{"formula": "Co", "sg": "P63/mmc", "case": "in tension along [10-11], other stresses relaxed", "xc": "DFT (PBEsol)", "transverse strain (along [-12-10], at 8.8% tensile strain) [%]": 3.2, "transverse strain (along [-12-10], at 10% tensile strain) [%]": 3.2}
{"formula": "cubic Ru", "sg": "Fm-3m", "case": "under a constant hydrostatic tension of 2 GPa, in tension along [100], other stresses relaxed, stress and strain counted from the hydrostatic state", "xc": "DFT (r2SCAN)", "remark": "past the first instability in r2SCAN", "transverse strain (perpendicular to the load and to [010], at 7.5% tensile strain) [%]": -2.0, "transverse strain (perpendicular to the load and to [010], at 10% tensile strain) [%]": -2.6, "transverse strain (perpendicular to the load and to [010], at 12.5% tensile strain) [%]": -3.1, "transverse strain (perpendicular to the load and to [010], at 15% tensile strain) [%]": -3.5, "transverse strain (perpendicular to the load and to [010], at 17.5% tensile strain) [%]": -3.9, "transverse strain (perpendicular to the load and to [010], at 20% tensile strain) [%]": -4.4}